Calculated properties

Within transition-state theory on RPBE//r²SCAN+rVV10, the reaction O-ZrI3* + H2O → O-ZrI2(OH)* + HI (co-reactant's ligand exchange; following O-H* + ZrI4 → O-ZrI3* + HI; the grafted Zr is bonded to one O and one OH of the surface) on α-cristobalite SiO2(101) with 4.9 single silanols per nm² (1.63 nm² cell) (remark: r2SCAN+rVV10 missed its lab check on barriers) is found to have a log10(r/s⁻¹) per free site from the gas at 1 Torr and 200 °C of -2.4, a log10(r/s⁻¹) per free site from the gas at 1 Torr and 300 °C of -1.6, a log10(r/s⁻¹) per free site from the gas at 1 Torr and 400 °C of -1.1, a log10 of the rate constant (s⁻¹) for reaction from the adsorbed state at 100 °C of -1.8, a log10 of the rate constant (s⁻¹) for reaction from the adsorbed state at 200 °C of 1.2 and a log10 of the rate constant (s⁻¹) for reaction from the adsorbed state at 300 °C of 3.1.